{"compound": "orthorhombic Ni2Ti3", "space_group": "Pmmm", "method": "r2SCAN meta-GGA", "calculated energy gap [eV]": 0.0}
{"compound": "hexagonal BaPt5", "space_group": "P6/mmm", "method": "r2SCAN+rVV10", "calculated energy gap [eV]": 0.0}
{"compound": "orthorhombic Pd3SbSn2", "space_group": "Pnma", "method": "r2SCAN+rVV10", "calculated energy gap [eV]": 0.0}
{"compound": "monoclinic Bi4S5Se", "space_group": "P21/m", "method": "HSE06 hybrid DFT", "calculated energy gap [eV]": 1.9}
{"compound": "PbS3", "space_group": "P21/m", "system": "start: r²SCAN", "method": "GW (G0W0 from r2SCAN)", "calculated energy gap [eV]": 0.8}
{"compound": "tetragonal Hf24O64PbSi7", "space_group": "P-42m", "method": "HSE06 hybrid DFT", "calculated energy gap [eV]": 4.8}
{"compound": "CaTm2Ge4O12", "space_group": "Cmme", "method": "HSE06 hybrid DFT", "remark": "4f levels left out", "calculated energy gap [eV]": 5.2}
{"compound": "monoclinic AgInMg2Se4", "space_group": "Cm", "method": "an optimally tuned hybrid with spin-orbit coupling", "calculated energy gap [eV]": 1.7}
{"compound": "MgVO3", "space_group": "Cmcm", "method": "HSE06 hybrid DFT", "calculated energy gap [eV]": 4.0}
{"compound": "Tb2TeSe2", "space_group": "Immm", "method": "r2SCAN+rVV10", "remark": "4f levels left out", "calculated energy gap [eV]": 1.7}
{"compound": "monoclinic O48SnW12Zn11", "space_group": "C2", "method": "G0W0 with spin-orbit coupling", "calculated energy gap [eV]": 2.1}
{"compound": "orthorhombic AlGaN2", "space_group": "Pna21", "method": "G0W0 with spin-orbit coupling", "calculated energy gap [eV]": 4.9}
{"compound": "tetragonal BeGa2La2O7", "space_group": "P-421m", "method": "HSE06 hybrid DFT", "calculated energy gap [eV]": 5.5}
{"compound": "Mg3Zr2O7", "space_group": "I4/mmm", "method": "HSE06 hybrid DFT", "calculated energy gap [eV]": 2.0}
{"compound": "BaLaZnTe3", "space_group": "Pnma", "method": "HSE06 hybrid DFT", "calculated energy gap [eV]": 0.0}
{"compound": "cubic gadolinium aluminum garnet", "space_group": "Ia-3d", "method": "HSE06 hybrid DFT", "calculated energy gap [eV]": 6.0, "experiment": "optical gap 5.87 eV (garnet, UV/vis absorption)"}